First-principles data

hybrid DFT (HSE06) gives Nb2NiSi2 (Immm, No. 71) a bulk modulus of 220 GPa.
DFT (r2SCAN) predicts that a scandium-for-zirconium substitution in ZrGaAl2 (P4/mmm, No. 123) (1 in 8) has a cell length a of 4.068 Å, a unit-cell parameter c of 4.088 Å, a ⟨dNN⟩ (dopant site, 12-fold coordination) of 2.866 Å and an atomic volume change ΔΩ/Ω0 of -0.118 %.
hybrid DFT (HSE06) gives a mercury-for-sodium substitution in NaLiZnTe2 (P3m1, No. 156) (1 in 9) a calculated gap between the highest occupied and lowest unoccupied levels of 0.363 eV.
PBEsol+DMFT predicts that ZrFeCo4 (F-43m, No. 216) has a maximum long-time d-shell magnetic moment in the paramagnetic phase of 2.631 Bohr magnetons and a maximum instantaneous local moment of a d shell of 2.816 Bohr magnetons.
vdW-DF-cx gives the (10-11) facet of Ta2N (ditantalum nitride) (P-31m, No. 162) (6.7 Å film) (remark: doubtful: it includes the strain energy of another functional's geometry) a surface energy of 3.46 J/m^2.
SOGGA gives the (110) facet of YScGe2 (Pmc21, No. 26) (9.4 Å film) a near-Fermi-level density of states (DOS, window half-width ≈ 0.2 eV) of 0.487 states/eV per atom.
DFT (r2SCAN) predicts that a phosphorus-for-selenium substitution (site 2 of 6) in MgCd2Se3 (Cm, No. 8) (1 in 12) (remark: doubtful: the moment doesn't fit the electron count, so bands are partly filled on this k-mesh) has a total magnetic moment per cell of 0.778 Bohr magnetons and a maximum local spin moment of 0.281 Bohr magnetons.
DFT-PBEsol predicts that the (010) facet of HfSnSe2Te2 (C2/m, No. 12) (7.7 Å film) has a surface energy of 0.49 J/m^2.
BEEF-vdW predicts that the (110) facet of AgCu7 (P4/mmm, No. 123) (9.2 Å film) has a work function Φ of 4.57 eV.
DFT (r2SCAN) predicts that CaMgIn (Pnma, No. 62) has a calculated band-gap energy of 0.00 eV.
r2SCAN+rVV10 gives IrB2 (iridium diboride) (Pmmn, No. 59) a near-Fermi-level density of states (DOS, window half-width ≈ 0.4 eV) of 0.263 states/eV per atom.
DFT (r2SCAN) gives the (11-20) facet of diyttrium carbide electride (R-3m, No. 166) (10.7 Å film) an average distance from each atom to its closest neighbor of 2.341 Å, a film thickness (nucleus to nucleus) of 8.972 Å and a minimum nearest-neighbour distance of 2.285 Å.
N12 predicts that CdO (cadmium oxide) (Fm-3m, No. 225) (remark: doubtful: the average over energy may be far from the value at the Fermi level itself, and can even change the other way) has a near-Fermi-level density of states (DOS, window half-width ≈ 0.4 eV) of 0.293 states/eV per atom.
WC gives a neutral manganese vacancy in Ag2MnGeS4 (I-4, No. 82) (32-atom cell, from the pure elements) (remark: doubtful: it includes the strain energy of another functional's geometry) an energy of formation of 2.37 eV.
DFT-PBEsol predicts that the (100) facet of FrNa2P (Pmmn, No. 59) (9.9 Å film) has a conduction band minimum below the vacuum level of 2.65 eV.
DFT (r2SCAN) predicts that Au2In3 (P-3m1, No. 164) has a near-Fermi-level density of states (DOS, window half-width ≈ 0.4 eV) of 0.353 states/eV per atom.
PET-MAD-S 1.6+D3(BJ) (machine-learned potential) predicts that AgCdHgAlTe4 (I-4, No. 82) has an average volume per atom of 32.4 Å3/atom.
DFT (r2SCAN) gives a neutral Mg-on-Pt antisite (next to 4 Mg and 8 Pt) in MgPt3 (Cmmm) (32-atom cell) a mean outward NN displacement Δr around the defect of 0.005 Å and a maximum host-atom displacement of 0.099 Å.
HSEsol gives Ti2Ru3Sb2 (R3m, No. 160) a calculated band-gap energy of 1.08 eV.
DFT (r2SCAN) predicts that the (11-20) surface of RbMgCrBr6 (P312) (6.6 Å film) has a surface energy of 0.20 J/m^2.
SG4 predicts that the (010) facet of BaTa2O6 (barium metatantalate) (C2/m, No. 12) (7.8 Å film) (remark: doubtful: it includes the strain energy of another functional's geometry) has a surface energy of 0.70 J/m^2.
HSE12 predicts that the (010) facet of Mg3Zn3S5Se (Cm, No. 8) (11.8 Å film) has a calculated minimum vertical band gap of 4.052 eV.
rev-vdW-DF2 gives a neutral barium vacancy in BaZrP2 (R-3m, No. 166) (28-atom cell) a near-Fermi-level density of states (DOS, window half-width ≈ 0.4 eV) of 0.368 states/eV per atom.
vdW-DF-C09 gives an oxygen-for-nitrogen substitution in NiCN2 (nickel carbodiimide) (Cmcm, No. 63) (1 in 16) (remark: doubtful: it includes the strain energy of another functional's geometry) a substitutional energy of -0.87 eV.